Compound, System, Method, Remark, Defect formation energy E_f for q = +2 [eV]
nitrogen vacancy (V_N) close to the interface between amorphous Al₂O₃ and amorphous Si₃N₄, "in a-Si₃N₄ 4.1 Å from interface 2, at a site bound to 2 Si, Fermi energy at the a-Si₃N₄ valence-band edge, against the isolated N₂ molecule", DFT (r2SCAN), one site in one model; its rebonding leaves an atom further out short of a bond; not checked against measurements, 1.04